DFT results

The reaction Br* + H* → HBr(g) (recombinative desorption) at the two atoms of the upper terrace's last dimer (Ge-Br and Ge-H) on stepped silicon (001)-(2×1) surface, rebonded SB edge structure, all other surface sites capped by H (4.73 nm² cell) was studied in transition-state theory on HSE06-D3(BJ)//r2SCAN+rVV10 with a ωB97M-V cluster correction (remark: r2SCAN+rVV10 missed its lab check on barriers; a lower path may exist; the products lie above the transition state; the saddle may be that of another motion), where its log10 of the rate constant of crossing the barrier in s⁻¹ (400 °C) equals -1.1, its log10 of the rate constant of crossing the barrier in s⁻¹ (600 °C) equals 2.5, its log10 of the rate constant of crossing the barrier in s⁻¹ (800 °C) equals 4.7 and its log10 of the rate constant of crossing the barrier in s⁻¹ (1000 °C) equals 6.3.
Within transition-state theory on HSE06-D3(BJ)//r2SCAN+rVV10 with a CCSD(T) cluster correction, the reaction O-H* + AlMe3 → O-AlMe2* + CH4 (first ligand exchange) on amorphous SiO2 with 4.1 OH per nm² (1.45 nm² cell) (remark: r2SCAN+rVV10 missed its lab check on barriers; one patch of a glass that a learned potential made) is found to have a log10 of the rate constant of crossing the barrier in s⁻¹ (from the adsorbed state, 100 °C) of 9.4, a log10 of the rate constant of crossing the barrier in s⁻¹ (from the adsorbed state, 200 °C) of 10.2, a log10 of the rate constant of crossing the barrier in s⁻¹ (from the adsorbed state, 300 °C) of 10.6 and a log10 of the rate constant of crossing the barrier in s⁻¹ (from the adsorbed state, 400 °C) of 11.0.
The reaction Ge2H6(g) → Ge2H5* + H* (dissociative adsorption) at neighbouring atoms of two dimers in one row (bare Si and bare Si) on adsorbate-free Si(001)-(2×1) (2.36 nm² cell) was studied in transition-state theory on rev-vdW-DF2//r2SCAN+rVV10 (remark: r2SCAN+rVV10 missed its lab check on barriers), where its log10 of the rate constant of crossing the barrier in s⁻¹ (from the adsorbed state, 800 °C) equals 11.1 and its log10 of the rate constant of crossing the barrier in s⁻¹ (from the adsorbed state, 1000 °C) equals 11.2.